Calculated properties

With PBEsol on HSE06 geometries, we obtain for the vacancy-gallium pair (VGe–GaGe) in Ge (at the measured lattice, charge 0, spin 1/2, about Cs symmetry, nucleus: Ge with 4 Ge at 2.45 to 2.48 Å, 5.91 Å from the atom with the most spin, mean of 2 alike) (remark: sensitive to the k-mesh; rough, as it's sensitive to the k-mesh; the isotropic part lacks core polarization) an a_iso(⁷³Ge) of -11.9 MHz and a ⁷³Ge dipolar hyperfine constant T (A∥ = a_iso + 2T) of -0.82 MHz.
With r2SCAN on HSE06 geometries, we obtain for the nitrogen-nitrogen pair (NO–NO) in rutile GeO2 (charge +1, spin 1/2, about C1 symmetry, nucleus: Ge with 4 O at 1.78 to 1.91 Å and 2 N at 1.92 Å, 1.92 Å from the atom with the most spin) (remark: this charge is never the stable one; the isotropic part lacks core polarization) an a_iso(⁷³Ge) of 15.6 MHz and a ⁷³Ge dipolar hyperfine constant T (A∥ = a_iso + 2T) of -0.63 MHz.